DFT results

When Mg8PtZn2 (C2/m) is calculated with r2SCAN, the CIELAB lightness L* is 91, the redness (a*) is 0.00, the CIELAB b* is 0.00 and the C* (CIELAB color) is 0.00.

We ran r2SCAN on Y4CNS2 (P-3m1) and found that its CIELAB lightness L* is 59, its redness (a*) is -1, its CIELAB b* is -1 and its C* (CIELAB color) is 1.

When Er3NiAl3Ge2 (P-62m) is calculated with r2SCAN, the CIELAB lightness L* is 75, the redness (a*) is 2, the CIELAB b* is -3 and the C* (CIELAB color) is 3.

When AgGa5Al2 (P1) is calculated with r2SCAN, the CIELAB lightness L* is 92, the redness (a*) is 0.00, the CIELAB b* is -1 and the C* (CIELAB color) is 1.